Calculated properties

compound & case & method & remark & ground-state QTAIM charge of Cl [e] & Bader charge on Cl in the core-hole state, including the charge of the hole [e] & screening electrons gained by the adsorbate with the core hole (Bader count, which overstates charge transfer) \\
\hline
SiO$_2$(101) (α-cristobalite, single SiOH: 4.9 nm⁻²) & Cl atom (in Cl2H2O2W; bonded to W; accepting an H bond from O) of the adsorbed product of the step O-WCl3(OH)* + H2O → O-WCl2(OH)2* + HCl (earlier: WCl5 binds at O-H and loses Cl as HCl, then H2O replaces the grafted group's Cl with OH, releasing HCl), coverage 0.61 × 10¹⁴ cm⁻² & r2SCAN on r2SCAN+rVV10 geometries & the product may have lower forms & -0.64 & 0.05 & 0.15 \\